First-principles data

* Ge3 O8 Si1 (P2): HSE06 hybrid DFT (remark: doubtful: it includes the strain energy of another functional's geometry) energy of mixing from GeO2 and SiO2 in the Pbcn structure 12.40 meV/atom